formula, symmetry, case, method, remark, result
Cd2SnO4, C2/m, -, PBEsol, -, bulk modulus 81 GPa
Sc4Zn, I4/mmm, -, PBEsol, -, density of states within about 0.2 eV of the Fermi level 1.471 states/eV per atom; shear modulus (Hill average) 33.32 GPa; Young's modulus (Hill average) 84.55 GPa; elastic constant C11 98.80 GPa; elastic constant C12 35.89 GPa; elastic constant C13 48.75 GPa
MgPb2S3 (010), Immm, 11.5 Å film, LDA, doubtful: it includes the strain energy of another functional's geometry, surface energy 0.28 J/m²
Ta4NbMo2C7, Cm, "neutral Mo-on-Ta antisite (site 3 of 4), 42-atom cell", r2SCAN, -, mean outward shift of the defect site's first shell of neighbours 0.030 Å; largest shift of a host atom 0.157 Å
TiCo4Cu, F-43m, -, r2SCAN, doubtful, density of states within about 0.4 eV of the Fermi level 0.904 states/eV per atom; spin polarisation near the Fermi level -52.66 %; largest spin moment on one atom 1.758 μB
Mg2BeHg9S6Te6, Cm, -, HSE12+SOC, -, volume 28.6 Å³ per atom
Fe12Co3Ni, Pm-3m, -, PBEsol, -, formation energy 0.00 eV per atom
B6P5N, P-62m, -, r²SCANh, -, calculated band gap 0.94 eV
Y2Ni2Sn, P4/mbm, "(100) surface, 3.6 Å film", r2SCAN, -, work function 2.86 eV
Y3Cu4Si2, C2/m, "neutral yttrium monovacancy (site 2 of 2), 27-atom cell", r2SCAN, -, density of states within about 0.4 eV of the Fermi level 0.464 states/eV per atom
Hf3Zr2Ti2N7, C2/m, "(100) surface, 9.8 Å film", rev-vdW-DF2, doubtful: it includes the strain energy of another functional's geometry, surface energy 2.38 J/m²
Zr3Ag3S8, R-3m, "silver-site indium (6-fold site), 1 in 6", LDA, -, density of states within about 0.4 eV of the Fermi level 0.116 states/eV per atom